Calculated properties

| Formula | Symmetry | Case | Theory | Cell volume per atom [Å3/atom] |
|---|---|---|---|---|
| NiPd4Cu3 | Im-3m | - | DFT (r2SCAN) | 13.2 |
| monoclinic Ag6BaV | P21/m | - | DFT (r2SCAN) | 21.2 |
| NbOF | P4/mmm | - | DFT (r2SCAN) | 15.4 |
| tetragonal CaH4Y | P4/mmm | - | DFT (r2SCAN) | 12.3 |
| Ga5C | P-1 | - | DFT (r2SCAN) | 18.5 |
| monoclinic Hf2O5Pd | P21/c | - | DFT (r2SCAN) | 11.6 |
| monoclinic AlOs3Tc4 | C2/m | - | DFT (r2SCAN) | 14.0 |
| orthorhombic AsTeZr | Immm | no spin | r²SCAN+rVV10 | 23.8 |
| trigonal Eu2LuS3 | P-3m1 | - | DFT (r2SCAN) | 22.9 |
| Bi2WO7 | I4mm | - | r²SCAN+rVV10 | 16.6 |
| rhombohedral As2F4MgSr3 | R3m | - | r²SCAN+rVV10 | 19.8 |
| cubic Fe3Ga3Ge4 | Im-3m | - | DFT (r2SCAN) | 15.2 |